{"compound": "YGaSc2In2N6", "space_group": "C2", "system": "at 2 GPa", "method": "DFT-PBE", "theoretical minimum direct band gap [eV]": 1.697}
{"compound": "CrSi₂", "space_group": "P6₄22", "system": "(0001) in-plane biaxial strain of -0.75%", "method": "DFT-HSE06", "theoretical minimum direct band gap [eV]": 1.632, "experimental value": "unstrained CrSi2 (P6222): smallest direct gap = 0.67 eV (optical absorption)"}